With r2SCAN meta-GGA, we obtain for LaHgS2 in Pmma an enthalpy of formation of -1.26 eV per atom.

Calculations on Ga4Al2N3P3 in C222 with GGA-PBEsol yield an enthalpy of formation of -0.42 eV per atom.